Computed values

Q: What does HSE06 hybrid DFT give for Ca1 Cu2 Si1 Te4 in I4̄2m, tetragonal (remark: without LO-TO splitting)?
A: The ω_max(Γ) is 369 1/cm.